At the PBEsol level, the band of the Si-O stretch of O bonded to Hf and Si (mixed with the Hf-O stretch of O bonded to Hf and Si; one mode per cell) at the reacting site after the step O-HfBr3* + H2O → O-HfBr2(OH)* + HBr (earlier: HfBr4 binds at O-H and loses Br as HBr) on (101)-oriented alpha-cristobalite SiO₂ with 4.9 Q3 Si-OH surface sites per nm² (computational cell 1.6 nm² in area) (remark: not checked against measurements; the product may have lower forms) shows an out-of-plane IR intensity per cell of 400 km/mol.